Calculated properties

formula; space group; system; theory; result; lab value
ZnGa4As4S (11-20); #160; 7.9 Å film; DFT-PBEsol; theoretical minimum direct band gap 1.391 eV; -
MgPSe3; #148; -; DFT (LDA); theoretical minimum direct band gap 2.068 eV; -
Cd2Hg2SSe3; #156; -; hybrid DFT (HSE06); theoretical minimum direct band gap 0.602 eV; -
diarsenic triselenide; #164; sheet, 3 layers; HISS; "theoretical minimum direct band gap 1.302 eV; harmonic average of the effective mass of holes over crystal directions 0.407 m₀"; bulk As2Se3 (phase not stated): smallest direct gap 2.2 eV (single crystal, optical absorption and photoconduction)
thallium monochloride (001); #225; 9.5 Å film; GW (G0W0 from r2SCAN); theoretical minimum direct band gap 4.991 eV; bulk TlCl (CsCl structure, Pm-3m): smallest direct gap 3.41 eV (4.2 K, X6+ to X6-)
CsMgBi; P4/nmm; (100) surface, 10.0 Å film; TM; theoretical minimum direct band gap 0.697 eV; -
Si3Ge2Sn (100); #119; 6.0 Å film, hydrogen-capped; DFT (r2SCAN); theoretical minimum direct band gap 1.188 eV; -
PtSSe; #6; sheet, 2 layers; HSE06+D3; theoretical minimum direct band gap 1.686 eV; -